compound, method, energy change from the start [eV]
"Si: silicon with 3 Au added and 1 Si removed, in charge state −1, structure 54df7b", PBEsol, -0.72